Simulation summary

crystal  space group  case  functional  isotropic ¹¹B hyperfine coupling a [MHz]  axial ¹¹B hyperfine coupling b (A∥ = a + 2b) [MHz]  quadrupole coupling eQVzz/h of ¹¹B [MHz]  net spin on the atom (in its Voronoi cell) [electrons]
h-BN  P63/mmc  Be on B's site next to C on B's site, at the measured lattice, charge -1, spin 1/2, about Cs symmetry, nucleus: B with 3 N at 1.41 to 1.48 Å, 2.47 Å from the atom with the most spin  PBEsol on HSE06 geometries  3.67  5.31  2.89  0.077